Si(111), with one H on each top Si atom, then modified (H replaced by Br: 0.9 per nm²), recoil ejection of SiBr from the surface, kick along the outward normal to the group SiBr as a whole, which has 3 Si-Si bonds to the surface and whose Si lies 2.26 Å below the highest atom, 1.15 nm² cell at 0 K | HSE06 on r2SCAN geometries (remark: the same calculation in r2SCAN missed its lab check on differences between elements' cohesive energies) | frozen-atom removal energy (to take neutral SiBr far away with every atom frozen) 6.43 eV
rearranged amorphous HfO2 with F, recoil ejection of F from the surface, kick along the outward normal to the F atom, which has 2 F-Hf bonds to the surface and lies 1.66 Å below the highest atom, 1.19 nm² cell at 0 K | RPBE on r2SCAN geometries (remark: not checked against measurements; a learned potential made the glass) | frozen-atom removal energy (to take neutral F far away with every atom frozen) 7.03 eV